First-principles data

When ZnAlPS (P3m1) is calculated with r²SCAN, the heat of formation is -0.85 eV per atom.
We ran r2SCAN+U on monoclinic Li4O12Ti5 (No. 15) and found that its average volume per atom is 10.4 Å^3/atom.
We ran Boltzmann equation in r2SCAN+rVV10 on monoclinic Ge2Te3 (No. 12) (temperature: 300, grain: 20) and found that its orientation-averaged phonon thermal conductivity at 300 K from r²SCAN Boltzmann transport calculations is 0.56 W m-1 K-1, its r2SCAN BTE phonon thermal conductivity κph in the direction of poorest heat conduction at 300 K is 0.33 W m-1 K-1, its ratio of κL in the most conductive direction to that in the least conductive at 300 K (Boltzmann transport, r²SCAN) is 2.07, its mean relative phonon linewidth at 300 K (BTE, r2SCAN) is 2.95 %, its Wigner coherence term as a fraction of the total lattice thermal conductivity at 300 K (r2SCAN, Boltzmann transport) is 13.14 % and its average κ_lat (r2SCAN+vdW, 300 K, grain size 20 nm) is 0.411 W m-1 K-1.
We ran Boltzmann equation in PET-MAD, on a structure that the potential relaxed and DFT didn't on rhombohedral Al2MgO4 (No. 160) (temperature: 300) and found that its proportion of lattice thermal conductivity due to interband phonon tunnelling at 300 K (Boltzmann transport, machine-learned interatomic potential) is 3.36 %, its relative weight of the four-phonon channel in the scattering of phonons that carry heat, from MLIP-based Boltzmann transport at 300 K is 2.8 %, its mean free path above which phonons carry half of the heat at 300 K (Boltzmann transport, machine-learned potential) is 75.5 nm, its lattice thermal conductivity κa at 300 K (Boltzmann transport, ML potential) is 22.61 W m-1 K-1, its κL along b at 300 K (BTE, MLIP) is 22.61 W m-1 K-1 and its κL,c(300 K) from MLIP + phonon BTE is 28.40 W m-1 K-1. Experiment gives Al2MgO4 (spinel, Fd-3m) a thermal conductivity of 0.15 W/(cm K) (single crystal, 298 K) and a thermal conductivity of 15.1 W/(m K) (ceramic).
When 2H-NbSe2 (No. 194) (start: PBEsol) is calculated with G0W0 from PBEsol, the Z(EF) from PBEsol-based G0W0 is 0.63, the band narrowing at EF from PBEsol to G0W0 is -29 % and the occupied bandwidth from G₀W₀ on top of PBEsol is 5.51 eV.
We ran r2SCAN+rVV10 on HgCd2Te3 (Cc) and found that its shear modulus μ is 13 GPa and its elastic modulus (E) is 37 GPa.
When a (021) slab of orthorhombic Rh2SiZr (No. 63) is calculated with r²SCAN, the specific surface energy is 2.21 J/m^2.
We ran Boltzmann equation in r2SCAN on LiMgAlMo3O12 (Pna21) (temperature: 300) and found that its mean relative phonon linewidth at 300 K (BTE, r2SCAN) is 5.52 % and its Wigner coherence term as a fraction of the total lattice thermal conductivity at 300 K (r2SCAN, Boltzmann transport) is 66.75 %.
When Sc5Ni2 (C2/c) is calculated with anisotropic Eliashberg theory in r2SCAN, the Tc (anisotropic Eliashberg, r2SCAN) is 4.3 K.
When Ba2GdReO6 (Fm-3m) is calculated with r²SCAN, the shear modulus μ is 65 GPa and the elastic modulus (E) is 170 GPa.
When a (100) slab of monoclinic O2TeY2 (No. 15) is calculated with r²SCAN (remark: may be polar), the specific surface energy is 1.69 J/m^2.
We ran HSE06 on tetragonal Ba2CoCu2O2S2 (No. 139) (remark: without scattering by spins) and found that its κ_lat (a axis, 300 K, HSE06 BTE) is 2.71 W m-1 K-1, its bb component of the lattice thermal conductivity tensor at 300 K (BTE with HSE06 force constants) is 2.71 W m-1 K-1, its HSE06 κph(300 K) along the crystallographic c axis from the Peierls–Boltzmann equation is 1.22 W m-1 K-1, its κL,avg (300 K, isotopically pure, BTE, HSE06) is 2.22 W m-1 K-1 and its lattice thermal conductivity along the most conductive direction at 300 K from the Boltzmann transport equation with HSE06 is 2.71 W m-1 K-1.
We ran r²SCAN on a (10-1) slab of triclinic B2Cd2O5 (No. 2) and found that its specific surface energy is 0.61 J/m^2.
When orthorhombic NdOSe (No. 64) is calculated with HSE06 (remark: 4f levels left out), the calculated band-gap energy is 1.21 eV.
We ran MPB, on r2SCAN with the gap of HSE06 on monoclinic HgMg2Te3 (No. 9) and found that its min. pitch of two adjacent waveguides operating at 1550 nm is 1519 nm.
We ran HSE06 on monoclinic Cu2S2SiTe2Zn (No. 5) and found that its calculated smallest direct gap is 1.80 eV, its mass density is 5.04 g/cm3 and its decomposition energy ΔEd (compound minus competing phases) is 44 meV/atom.